| Formula | Symmetry | Case | Theory | Remark | top zone-centre optical mode [cm^-1] |
|---|---|---|---|---|---|
| CoNiAl2 | Pmma | - | PET-OMat-S (machine-learned potential) | without LO-TO splitting | 364 |
| rhombohedral MgPb4Se5 | R-3m | - | GFN1-xTB (tight binding) | without LO-TO splitting | 208 |
| tetragonal CdPb4Se5 | I4/mmm | - | PET-OMat-S (machine-learned potential) | without LO-TO splitting | 162 |
| tetragonal MnFe5Ni2 | I4/mmm | - | MEAM (force field) | without LO-TO splitting | 284 |
| orthorhombic ZrSiC2 | Pmc21 | - | PET-MAD-S 1.6 (machine-learned potential) | without LO-TO splitting | 834 |
| orthorhombic Ti4V2Ge5 | Ibam | - | PET-OMat-S (machine-learned potential) | without LO-TO splitting | 343 |
| monoclinic HgPb2SnS4 | C2/m | - | DFT-r2SCAN | without LO-TO splitting | 237 |
| C10H7Sb3 | P-1 | at 1.5 GPa | r²SCAN+D3(BJ) | without LO-TO splitting | 3182 |
| orthorhombic PbZn3S2Se2 | Pmm2 | - | DFT-PBEsol | without LO-TO splitting | 295 |
| Zn2As2O7 | P-1 | - | DFT-PBEsol | without LO-TO splitting | 941 |
| tetragonal Ta2W2Cu | I4/mmm | - | DFT-PBEsol | without LO-TO splitting | 204 |
| tetragonal Cu5Zn4In | P4/mmm | - | DFT-HSE06 | without LO-TO splitting | 190 |
| hexagonal Ba5Mg | P-62m | - | PET-OMat-S (machine-learned potential) | without LO-TO splitting | 86 |
| Mg3Cd2ZnO6 | P3m1 | - | DFT-PBEsol | without LO-TO splitting | 620 |
| Fe5Co4Pt | P4/mmm | - | EAM (force field) | doubtful: it relaxed to a cell whose proportions differ from the given one's by over 8%; without LO-TO splitting | 289 |
| hexagonal Pd2InTe | P-6m2 | - | DFT-PBEsol | without LO-TO splitting | 199 |